Computed values

Formula  Space group  Case  Theory  Result
tetragonal MgBeSe2  I-42d, No. 122  -  G0W0@r²SCAN  calculated direct–fundamental quasiparticle gap difference (G₀W₀, electron–hole interaction neglected) 0.00 eV
YFe4Ge2  P42/mnm  -  r²SCAN  shear modulus of elasticity 32 GPa; tensile modulus 89 GPa
hexagonal Cu6ZnSi  P-6m2, No. 187  (10-10) surface plane  r²SCAN  surface energy per unit area 1.30 J m⁻²
SrCa4(PO4)3F  P21/m  -  HSE  calculated band gap E_g 7.35 eV
O3-NaScO2  R-3m, No. 166  -  r²SCAN  formation energy from the elements -3.11 eV atom⁻¹
chalcopyrite ZnSiAs2  I-42d  -  r²SCAN, without spin-orbit coupling, over all directions  electron band mass 0.35 mₑ
orthorhombic CuCrRhSe4  Imma, No. 74  (001) surface plane  r²SCAN  surface energy per unit area 0.68 J m⁻²
orthorhombic europium manganite  -  (001) surface plane  r²SCAN  surface energy per unit area 1.24 J m⁻²
tetragonal Ti2Ge  I4/mcm, No. 140  -  r²SCAN  net spin moment 0.00 μ_B/atom
monoclinic MnW(PO4)2  P21/m, No. 11  -  r²SCAN+U  density 4.85 g/cm³; decomposition energy ΔE_d (compound minus competing phases) 56 meV per atom
orthorhombic Ta3Nb2B6  Cmmm, No. 65  (101) surface plane  r²SCAN  work function 4.23 eV
rhombohedral BaSrO2  R-3m, No. 166  -  r²SCAN+rVV10  shear modulus of elasticity 47 GPa; tensile modulus 120 GPa
half-Heusler MgNiBi  F-43m, No. 216  -  the RPA on a second structure type (on r²SCAN's orbitals)  random phase approximation (RPA) energy difference, ZrBeSi prototype minus this structure 195 meV per atom
chalcopyrite lithium gallium telluride  I-42d, No. 122  (101) surface plane  r²SCAN  surface energy per unit area 0.36 J m⁻²
Ta3AlC2  P63/mmc  (10-10) surface  r²SCAN  work function 3.87 eV
monoclinic Fe6Ga5  C2/m, No. 12  -  r²SCAN  V/N 13.2 Å3/atom
TiGeSi  Cmcm  double counting: fixed, bands: pbesol, kelvin: 600  PBEsol+DMFT at 600 K with a fixed double counting, paramagnetic  DMFT gap in the paramagnetic phase 0.0 eV; DMFT mass enhancement 1/Z 1.13; Sommerfeld constant per formula unit calculated within DMFT 2.4 mJ/(mol K²); largest long-time local moment (z component, paramagnetic DMFT) 0.00 μB; largest instantaneous local magnetic moment along one axis from DMFT 1.64 μB
tetragonal CaNiIn5  P4/mmm, No. 123  -  derived from VASP (r²SCAN) and from the RPA on formation and cohesion (on r²SCAN's orbitals)  absolute difference between the RPA and DFT formation energies 0.084 eV atom⁻¹
LaAsTe  Pnma  -  r²SCAN+D4  net spin moment 0.00 μ_B/atom
cubic TiFeCoGe  F-43m, No. 216  -  r²SCAN  bulk modulus B_0 183 GPa
cubic PrPtBi  F-43m, No. 216  (100) surface plane  r²SCAN  surface energy per unit area 0.99 J m⁻²
Sr2Ga3  Cmcm  -  r²SCAN  V/N 27.9 Å3/atom
triclinic CaRuO4  P-1, No. 2  -  HSE  V/N 13.0 Å3/atom
B1 rubidium iodide  -  -  r²SCAN  net spin moment 0.00 μ_B/atom